Calculated properties

## wurtzite GaN in P63mc, Au on Ga's site, charge +1, spin 3/2, about C3v symmetry, nucleus: Ga with 4 N at 1.93 to 1.96 Å, 3.25 Å from the atom with the most spin, mean of 3 alike
r2SCAN on HSE06 geometries results
remark: the isotropic part lacks core polarization; in a test radical the isotropic part was over 25% off the all-electron value
gallium-69 contact hyperfine constant: -17.9 MHz
axial hyperfine coupling constant b of ⁶⁹Ga (with A∥ = a + 2b): 0.86 MHz

## beta-Ga2O3 in C2/m, Cl on O's site next to Li on Ga's site, charge +1, spin 1, on the Ga site with 4 O at a mean 1.84 Å and the O site with 3 Ga at a mean 1.91 Å, about Cs symmetry, nucleus: Ga with 4 O at 1.82 to 1.89 Å, 1.89 Å from the atom with the most spin, mean of 2 alike
DFT-HSE06 results
remark: the isotropic part lacks core polarization
gallium-69 contact hyperfine constant: -36.4 MHz
axial hyperfine coupling constant b of ⁶⁹Ga (with A∥ = a + 2b): 0.62 MHz